With HSE06, we obtain for interstitial Ti in zinc-blende GaAs (space group F-43m) (charge +2, spin 1, about C3v symmetry, nucleus: As with 4 Ga at 2.49 to 2.56 Å and 1 Ti at 2.80 Å, 2.8 Å from the atom with the most spin, mean of 3 alike) (remark: the isotropic part lacks core polarization; in a test radical the isotropic part was over 25% off the all-electron value) a ⁷⁵As isotropic hyperfine coupling constant a_iso of -9.30 MHz and a b(⁷⁵As) (anisotropic hf term, A∥ = a + 2b) of 3.83 MHz.